DFT results

[LAK on r2SCAN geometries] InGaZnO₄ (amorphous, quench rate = 3 K/ps), Ga atom (bonded to 5 O; to 4 O without the defect; 3.96 Å from the defect) at an O vacancy (charge +2; the missing O was bonded to 3 In; nearest metals In at 2.2 Å, In at 2.3 Å, In at 2.4 Å, Zn at 2.8 Å and Ga at 3.4 Å) (remark: such values missed their lab check; a learned potential made the glass; includes a lasting rearrangement of the glass): nuclear quadrupole coupling constant C_Q of ⁷¹Ga = -10.1 MHz